Simulation summary

BaCu<sub>2</sub> in P6/mmm / PET-OMat-S (machine-learned potential) / E<sub>f</sub>: -0.02 eV atom⁻¹
TiZr2Zn3 in P4/mmm / SOGGA / E<sub>f</sub>: -0.27 eV atom⁻¹
IrLaSi<sub>3</sub> in I4mm / PBEsol / E<sub>f</sub>: -0.91 eV atom⁻¹
ZrSi in Fm-3m / MS2 / E<sub>f</sub>: -0.64 eV atom⁻¹; vs experimental value: ZrSi (orthorhombic): formation enthalpy -35.4 kcal/mol
MgO<sub>4</sub>Sc<sub>2</sub> in R3m / SevenNet-l3i5 (machine-learned potential) / E<sub>f</sub>: -3.20 eV atom⁻¹
AlMo<sub>2</sub> in I4/mmm / HSE06 (remark: doubtful: it includes the strain energy of another functional's geometry) / E<sub>f</sub>: -0.17 eV atom⁻¹
O<sub>4</sub>RhW in Cmmm / HSE06 / E<sub>f</sub>: -1.54 eV atom⁻¹
NbReTa<sub>2</sub> in Fm-3m / rMS-RPBEl / E<sub>f</sub>: -0.25 eV atom⁻¹
As<sub>4</sub>HgMg<sub>4</sub>Zn<sub>3</sub> in P1 / MACE-MPA-0 (machine-learned potential) (remark: doubtful: it relaxed to a cell whose proportions differ from the given one's by over 8%) / E<sub>f</sub>: -0.27 eV atom⁻¹
C<sub>3</sub>HfSi<sub>2</sub> in P3m1 / MS0 / E<sub>f</sub>: -0.05 eV atom⁻¹
V6AlSb in Pm-3 / MACE-MPA-0 (machine-learned potential) / E<sub>f</sub>: -0.14 eV atom⁻¹
HfNb<sub>5</sub>S<sub>12</sub>TaZr in P1 / PET-MAD-S 1.6 (machine-learned potential) / E<sub>f</sub>: -1.32 eV atom⁻¹